[r²SCAN+rVV10] NiCoTe3 [C2/m], no spin: mean atomic volume = 22 Å^3/atom